Crystal & System & Method & Remark & Result \\
\hline
Cl(ads) on amorphous InGaZnO4, OH coverage 6.9 groups/nm² & coverage of 0.86 × 10¹⁴ cm⁻² & RPBE-D3//r²SCAN+rVV10 & not checked against measurements; one small patch, and a learned potential made the glass; the surface is metastable, as it has a lower form & energy of adsorption, negative when adsorption is favorable -1.14 eV; binding energy relative to ½ Cl2 (negative = more stable than ½ Cl2) 0.16 eV \\
TiI4 on a free-standing MoS2 monolayer & molecular adsorption, coverage 0.72 nm⁻² & ωB97M-V//r²SCAN+rVV10 & not checked against measurements & energy of adsorption, negative when adsorption is favorable -0.70 eV \\